{"compound": "gaseous Co(acac)(cod)", "system": "acac: acetylacetonato, cod: 1,5-cyclooctadiene", "method": "ωB97M(2)//PBE0-D3(BJ)", "remark": "a ground state's spin is unsure", "energy of the singlet relative to the triplet [kJ/mol]": -101.7}
{"compound": "gaseous Rh(CH3)Cl2", "method": "PBE0-D3(BJ)//ωB97X-D3(BJ)", "energy of the singlet relative to the triplet [kJ/mol]": 18.1}